Calculated properties

We ran r²SCAN on the point defect Mo(Ti) in GaNb₆Ti in Amm2 (1 of 4 replaced) and found that its density of states within about 0.4 eV of the Fermi energy is 0.973 states/eV per atom.
We ran HSE on the point defect V(N)⁰ (next to 1 Ge) in ZnY₆GeN₈ in P4̄2m (32 atoms/cell) (remark: doubtful) and found that its theoretical largest eigenvalue gap in the neighborhood of the Fermi level is 0.594 eV.
When the (001) surface of SrCuInSe3 in P21/m (17.0 Å film) is calculated with GGA-PBEsol, the electron affinity (EA) is 4.72 eV.
When the (11-20) surface of Cd3S2Te in P3m1 (6.4 Å film) is calculated with HISS+SOC, the theoretical bandgap energy is 2.62 eV.
When the point defect V(Fe)⁰ in FeMnBaAs₂ in I4̄m2 (25-site supercell, all Δμ = 0 relative to the elemental phases) is calculated with SevenNet-0 (machine-learned potential), the ΔEf is 0.62 eV.
We ran GGA-PBEsol on HfZnO₃ in R3̄ and found that its G_Hill is 40.99 GPa, its VRH Young's modulus is 113.9 GPa, its elastic modulus C11 is 304.4 GPa, its elastic modulus C12 is 170.7 GPa, its elastic modulus C13 is 102.4 GPa and its elastic modulus C33 is 223.0 GPa.
When the point defect Ca(Mg) in GaMgBa in P4/nmm (1 of 8 replaced) is calculated with r²SCAN, the substitution energy E_sub is 0.30 eV.
We ran HSE on a (0001) slab of MoGe₂ (molybdenum digermanide) in P6₂22 (6.7 Å thick) (remark: doubtful: it includes the strain energy of another functional's geometry) and found that its surface energy is 1.74 J m⁻².
When the point defect Hᵢ⁰ in Ag₅Pt₃ in R3̄m (32 atoms/cell) is calculated with vdW-DF2, the density of states within about 0.4 eV of the Fermi energy is 0.383 states/eV per atom.
When the point defect Ga(In) (next to 4 P) in AlIn₄P₃Sb₂ in I4̄m2 (1 of 12 replaced) is calculated with r²SCAN+rVV10, the substitution energy E_sub is -0.05 eV.
We ran LDA on AlInLa in Pnma and found that its density of states within about 0.4 eV of the Fermi energy is 0.701 states/eV per atom.
We ran DD-r²SCANH on Sb substituting for P in Cu3PS4 in Pmn21 (1 in 8) and found that its theoretical largest eigenvalue gap in the neighborhood of the Fermi level is 1.615 eV and its theoretical HOMO-LUMO gap is 1.615 eV.
We ran r²SCAN+rVV10 on the point defect Cl(C) in rhombohedral graphite (carbon) (1 of 50 replaced) (remark: doubtful: the moment doesn't fit the electron count, so bands are partly filled on this k-mesh) and found that its net spin magnetic moment per cell is 0.556 μ_B and its largest local magnetic moment (spin contribution) is 0.045 μ_B.
We ran PET-OMAD-S (machine-learned potential) on Ag substituting for Cu (next to 8 Cu) in Pd3Cu4 in R-3 (1 in 16) and found that its substitution energy E_sub is 0.13 eV.
We ran r²SCAN on the point defect Au(Ag)⁰ (11-fold site) in Ag₇Au₄ in P6̄m2 (33 atoms/cell) and found that its density of states within about 0.4 eV of the Fermi energy is 0.265 states/eV per atom.
We ran PET-MAD-S 1.6 (machine-learned potential) on the point defect V(Zr)⁰ (site 2 of 2) in SnAuZr₄C₂ in P6̄m2 (32-site supercell, all Δμ = 0 relative to the elemental phases) and found that its ΔEf is 4.33 eV.
We ran GGA-PBEsol on the (100) ordered PbSe₀.₄Te₀.₆ surface in I4/mmm (8.9 Å thick) and found that its surface energy is 0.30 J m⁻².
When the (110) Mn₂NbZr surface in Fm3̄m (8.7 Å thick) is calculated with LDA, the density of states within about 0.2 eV of the Fermi energy is 1.374 states/eV per atom and the near-EF spin polarization is -27.70 %.
We ran ωB97X on the point defect Sr(Rb) in Mg₂NaRbP₂ in P4mm (1 of 8 replaced) (remark: doubtful: the k-mesh, or the interpolation on it, may be too coarse) and found that its theoretical largest eigenvalue gap in the neighborhood of the Fermi level is 2.904 eV, its net spin magnetic moment per cell is 1 μ_B and its largest local magnetic moment (spin contribution) is 0.019 μ_B.
When the point defect As(Se) in NaCl-type cadmium selenide (1 of 27 replaced) is calculated with r²SCAN, the unit cell dimension a is 5.685 Å, the average distance from the dopant site to its 6 nearest neighbors is 2.799 Å and the per-atom volume change ΔV/V0 is -0.057 %.
When the point defect Au(Mn) in MnKCO₃F in P6̄c2 (1 of 6 replaced) is calculated with r²SCAN (remark: not the ground state), the theoretical HOMO-LUMO gap is 0.192 eV.
We ran r²SCAN on the (101̄0) AlIrLu surface in P6̄2m (17.9 Å thick) and found that its theoretical bandgap energy is 0.00 eV.
We ran PET-MAD-S 1.6+D3(BJ) (machine-learned potential) on N substituting for S (site 2 of 2) in Hf3TiS4Se4 in P-3m1 (1 in 12) and found that its substitution energy E_sub is 1.52 eV.
We ran GGA-PBEsol on PdCa₂ in P6̄2m and found that its volume per atom is 25.9 Å³/atom.